First-principles data

tetragonal pentatantalum trisilicide, dilute Se impurity by r2SCAN meta-GGA (remark: it replaces Si; with a chemical potential of -1.54 eV for the replaced atom) => solution energy referenced to the solute's elemental chemical potential 0.49 eV
Cr2P5O16 in P2/c, No. 13, (010) slab, top layer 2 P, then 4 O, from the bulk band edges by HSE06 hybrid DFT => CBM depth below vacuum 7.4 eV
AlTaO4 in C2/m, Cl on O's site, site 4i at 0.14 0 0.03, in the growth that favours it most by r2SCAN with HSE06 band edges => formation energy at the VBM for charge state +1 -2.14 eV, formation energy at the VBM for charge state 0 2.65 eV, formation energy at the VBM for charge state -1 9.03 eV
Cu2ZnSiTe3S in Cm, Cu vacancy, in the growth that favours it most by r2SCAN with HSE06 band edges => formation energy at the VBM for charge state 0 0.53 eV, formation energy at the VBM for charge state -1 0.56 eV
monoclinic yttria, (010) slab, top layer Y2O3, then Y2O3, from the bulk band edges by HSE06 hybrid DFT => CBM depth below vacuum 0.0 eV; vs expt.: Y2O3 (Ia-3): electron affinity = 1.84 eV
CdZnSe2 in P-4m2, No. 115, substitutional N on the Se site (N_Se) by HSE06 hybrid DFT (remark: further charges may be stable) => acceptor level (0/−) above Ev 0.14 eV, acceptor level (0/−) below Ec 1.70 eV
Cs2KCoF6 in Immm, No. 71, (101) slab, top layer half a plane of K, then Cs, from the bulk band edges by r2SCAN+U => CBM depth below vacuum 2.9 eV
Cu2HgSiTe3S in Cm, No. 8, (010) slab, top layer CuTe, then HgSiTeS by r2SCAN+rVV10 => outward relaxation of surface Cu atoms relative to the slab center -1.09 angstrom, outward relaxation of surface Te atoms relative to the slab center 0.22 angstrom
Si2(CN2)N2 in Aea2, No. 41, substitutional Ga on the C site (Ga_C) by r2SCAN with HSE06 band edges (remark: further charges may be stable) => number of singly occupied orbitals in the 0 charge state 1, number of singly occupied orbitals in the -1 charge state 0.00
4H-SiC in P63mc, interstitial F, in the growth that favours it most by r2SCAN with HSE06 band edges => midgap formation energy 5.17 eV
perovskite-type LaRh3B, (100) slab, top layer Rh2B, then LaRh by r2SCAN meta-GGA => E_vac − EF 5.3 eV
iron monoaluminide (FeAl) in P4/mmm, No. 123, dilute Zn impurity by r2SCAN meta-GGA (remark: it replaces Fe) => solution energy at the solubility limit 0.25 eV, solute relaxation volume 2.6 Å³ per solute atom